We ran r²SCAN molecular dynamics on the recoil ejection of SiH2 from the surface of Si(100)(2×1) with H–Si–Si–H dimers after taking up 1.7 × 10¹⁴ HCl/cm² (single trajectory, recoil energy 6.457 eV, whole SiH$_2$ group kicked along the outward surface normal, 2 Si–Si bonds to the surface, group's Si atom 1.82 Å below the topmost atom, 1.18 nm² cell, 0 K) and found that its rise of the SiH2 (at 206.84 fs) is 3.50 Å and its rise of the SiH2 (at 284.62 fs) is 4.00 Å.
When the recoil ejection of SiH2 from the surface of Si$_{0.5}$Ge$_{0.5}$(100)-(2×1):H surface (initially one H per dimer atom) with HCl added at a coverage of 1.6 nm⁻² (kick along the outward normal to the group SiH2 as a whole, which has 1 Si-Si and 1 Si-Ge bonds to the surface and whose Si lies 1.87 Å below the highest atom, 1.22 nm² cell at 0 K, one trajectory after a recoil of 5.673 eV) is calculated with r²SCAN molecular dynamics, the rise of the SiH2 (at 8.95 fs) is 0.52 Å, the rise of the SiH2 (at 19.46 fs) is 1.05 Å, the rise of the SiH2 (at 33.43 fs) is 1.56 Å, the rise of the SiH2 (at 52.35 fs) is 2.01 Å, the rise of the SiH2 (at 85.35 fs) is 2.52 Å and the rise of the SiH2 (at 131.55 fs) is 3.02 Å.